Computed values

Formula  Case  Method  Remark  C_Q(¹⁷O) [MHz]
a-InGaZnO₄ at a low density of 5.24 g/cm³  O atom (bonded to 1 In, 1 Ga and 2 Zn; 2.82 Å from the defect) at an O vacancy (charge 0; the missing O was bonded to 1 In, 1 Ga and 1 Zn; nearest metals Ga at 1.5 Å, In at 1.9 Å, Zn at 3.0 Å, Zn at 3.4 Å and Zn at 3.7 Å)  LAK on r2SCAN geometries  such values missed their lab check; a learned potential made the glass  0.86